crystal; space group; case; measured; functional; remark; polycrystalline longitudinal sound velocity [km s⁻¹]; aggregate shear-wave velocity VS [km s⁻¹]; elastic Debye temperature θD [K]
zinc-blende FeN; -; -; -; PET-OMat-S (machine-learned potential); -; 7.320; 3.034; 483.8
Zn4TeO7; F-43m; -; -; PET-MAD-S 1.6 (machine-learned potential); -; 5.907; 2.518; 359.2
Cu; -; -; longitudinal speed of sound = 5 km/s (298 K), transverse speed of sound = 2325 m/s (fcc), Debye temperature = 315 K (fcc, mean value); DFT (PBEsol); doubtful; 5.303; 2.565; 382.9
PbTaO3; #221; at 20 GPa; -; CHGNet 0.3.0 (machine-learned potential); -; 4.846; 1.796; 262.1
wurtzite SiGe; P63mc; -; -; r2SCAN meta-GGA; -; 6.611; 4.031; 477.5
CaSi2; #212; on the lattice of SrSi2; -; DFT (PBE); -; 5.349; 2.666; 311.0
Sr3PBi; #221; -; -; PBE+D3(BJ); -; 3.813; 2.314; 227.2
CsSnF3; #221; -; -; PET-MAD-S 1.6 (machine-learned potential); -; 3.945; 2.003; 241.7